Calculated properties

* GaAlO2 (space group R-3m), (0001) surface, ending in half a plane of Ga over O: r2SCAN meta-GGA tensile surface stress τ averaged over in-plane directions -0.6 N/m
* tetragonal CaPt2Si2 (space group P4/nmm, No. 129), (001)-oriented surface, outermost layer half a plane of Ca, subsurface Pt and, on the other side, outermost layer half a plane of Ca, subsurface Si: r2SCAN meta-GGA mean surface energy γ 1.39 J m⁻², average tensile surface stress (τ11 + τ22)/2 -0.3 N/m
* cubic Ca3PI3 (space group I4132, No. 214), (310)-oriented surface, outermost layer half a plane of I, subsurface Ca, from the bulk band edges: HSE06 hybrid DFT electron affinity 2.54 eV
* tetragonal MgHfN2 (space group I41/amd, No. 141), aluminum substitutional on magnesium, in the growth that favours it most: r2SCAN with HSE06 band edges E_form at the VBM (q = +1) -0.91 eV, E_form at the VBM (q = 0) 0.87 eV
* monoclinic Zn2Si2AsP3 (space group C2, No. 5), carbon substitutional on phosphorus, site 2b at 0 0.74 0.5, in the growth that favours it most: r2SCAN with HSE06 band edges midgap formation energy 1.52 eV
* Lu6WO12 (space group R-3), Cl on O's site, site 18f at 0.03 0.18 0.89: r2SCAN with HSE06 band edges unpaired-spin count for q = +1 0.00, unpaired-spin count for q = 0 1
* monoclinic Pt2GeO6 (space group C2/m, No. 12): r2SCAN+rVV10 monolayer EA 5.40 eV, vertical distance between the top and bottom atoms of a layer 1.93 angstrom, monolayer strain on release from the crystal -0.3 %, center-to-center distance between adjacent layers in the bulk 4.31 angstrom, closest atomic contact between neighboring layers 2.94 angstrom
* monoclinic In2Te5 (space group Cc, No. 9): HSE06 hybrid DFT theoretical 1L band gap 1.79 eV
* orthorhombic CdZn4Se4S (space group Imm2, No. 44), hydrogen interstitial defect: HSE06 hybrid DFT (1+/1-) charge transition level above the VBM 1.88 eV, (1+/1-) charge transition level below the CBM 0.42 eV
* Ba2NiCuP2 (space group P-6m2): r2SCAN meta-GGA average volume per atom 22.7 Å^3/atom
* trigonal Ca9Sn3O2 (space group P-3m1, No. 164), (10-10)-oriented surface, outermost layer 2 Ca, subsurface CaSnO, 2 Ca and CaSnO: r2SCAN meta-GGA work function Φ 3.08 eV
* La5RuPb3 (space group P63/mcm), (10-10) surface, ending in Pb over La: r2SCAN meta-GGA work function Φ 4.11 eV